When tetragonal ZrNbW$_4$Cr$_2$N$_4$ in I4mm is calculated with PBEsol, the volume per atom is 11.6 A^3/atom.
When Cd substituting for In in Y2ScInN4 in C2/m (1 in 4) is calculated with TM (remark: doubtful: it includes the strain energy of another functional's geometry), the ΔE$_{sub}$ is 1.62 eV.
When IrRuRh₃Pt₂ in #8 is calculated with r2SCAN, the volume per atom is 14.2 A^3/atom.
We ran PBEsol on a rhombohedral Rb$_2$K$_2$BeAs$_2$(11$\bar{2}$0) slab in R$\bar{3}$m (14.2 Å film) and found that its IP is 2.70 eV.
We ran r²SCAN+rVV10 on Hg incorporated on the In sublattice (site 2 of 3) in rhombohedral In$_3$Ga$_4$AlN$_8$ in R3m (1 in 9) (remark: doubtful) and found that its M$_{tot}$ per cell is 0.120 Bohr magnetons and its largest on-site spin moment is 0.042 Bohr magnetons.
We ran HSE06 on a tetragonal VOF(100) slab in P4$_1$2$_1$2 (9.2 Å film) and found that its largest on-site spin moment is 1.645 Bohr magnetons.
When Nb substituting for Ta in HfZrTaSi6 in P2 (1 in 4) is calculated with TM (remark: doubtful: it includes the strain energy of another functional's geometry), the ΔE$_{sub}$ is -0.20 eV.
When Te incorporated on the I sublattice in orthorhombic Zn$_2$NI in Pnma (1 in 8) is calculated with r2SCAN, the M$_{tot}$ per cell is 1 Bohr magnetons and the largest on-site spin moment is 0.417 Bohr magnetons.
When a neutral I vacancy in Pb2AsI in R3m (28-atom cell) is calculated with r2SCAN, the electronic density of states near the Fermi level (within about 0.4 eV) is 0.169 states/eV per atom.
When triclinic Ti$_2$Co$_3$NiSiGe$_3$ in P1 is calculated with HSE06, the volume per atom is 13.3 A^3/atom.
We ran HSE06 on a sheet of Mo5Se8Te2 in Cm (2 layers) and found that its computed E$_g$ is 1.68 eV.
When orthorhombic W$_3$TaMo$_2$Al$_2$ in Pmm2 is calculated with HSEsol, the electronic density of states near the Fermi level (within about 0.4 eV) is 0.255 states/eV per atom, the isotropic shear modulus μ (Hill approximation) is 147.6 GPa, the Hill Young's modulus E$_H$ is 372.7 GPa, the highest phonon frequency at q = 0 for the cell used in the calculation is 364.4 cm-1, the ν$_{VRH}$ is 0.262 and the longitudinal wave velocity of the polycrystalline aggregate is 5.854 km/s.
We ran PBEsol on a neutral Te vacancy (site 2 of 2) in Co2PdNiTe6 in R3 (30-atom cell) and found that its electronic density of states near the Fermi level (within about 0.4 eV) is 0.726 states/eV per atom.
When orthorhombic Fe$_4$PtNi in Pmmm is calculated with PET-OMat-S (machine-learned potential) (remark: doubtful: it relaxed to a cell whose proportions differ from the given one's by over 8%), the compression modulus is 164 GPa.
When a tetragonal Ti$_5$InBi$_2$(101) slab in I4/mcm (12.0 Å film) is calculated with HSE06, the electronic density of states near the Fermi level (within about 0.2 eV) is 0.643 states/eV per atom.
When a neutral vacant O site (site 5 of 5) in triclinic NiSe$_2$V$_2$O$_{10}$ in P$\bar{1}$ (30-atom cell, from the pure elements) is calculated with SCAN+rVV10 (remark: doubtful: it includes the strain energy of another functional's geometry), the E$_f$ is 3.62 eV.
We ran HLE16 on a triclinic CuNb$_2$O$_6$(100) slab in P$\bar{1}$ (14.6 Å film) (remark: not the ground state) and found that its magnetic moment per atom is 0.11 μB/atom.
When a neutral N interstitial defect in tetragonal Sr$_2$Mg$_2$SiGe in P4mm (24-atom cell, from the pure elements) is calculated with vdW-DF3-opt1 (remark: doubtful: it includes the strain energy of another functional's geometry), the E$_f$ is -0.75 eV.
We ran PBEsol on a neutral V vacancy in TaV2Mn3 in P4/mmm (24-atom cell, from the pure elements) and found that its E$_f$ is 4.40 eV.
When a neutral Cl vacancy in CsRbHOCl in Cm (30-atom cell) is calculated with HSEsol, the computed largest eigenvalue gap in the neighborhood of the Fermi level is 3.256 eV, the computed gap between the highest occupied and lowest unoccupied levels is 0.438 eV, the M$_{tot}$ per cell is 0.999 Bohr magnetons and the largest on-site spin moment is 0.012 Bohr magnetons.
When a neutral Tl-on-S antisite in chalcopyrite CuTlS$_2$ (32-atom cell, from the pure elements) is calculated with r2SCAN, the E$_f$ is 0.93 eV.
We ran PBEsol on an orthorhombic Ta$_3$Mo(001) slab in Imma (9.2 Å film) and found that its work function φ is 4.89 eV.
We ran PET-OMat-S (machine-learned potential) on orthorhombic ZrTi$_5$BSb$_2$ in Amm2 and found that its compression modulus is 119 GPa.
When hexagonal URhAl in P$\bar{6}$2m is calculated with HISS, the electronic density of states near the Fermi level (within about 0.4 eV) is 0.447 states/eV per atom, the spin polarization near E$_F$ is 2.58 % and the largest on-site spin moment is 1.991 Bohr magnetons. Experimentally, it has an ordered moment of 0.94 μB (ZrNiAl type, for U, polarized neutron diffraction).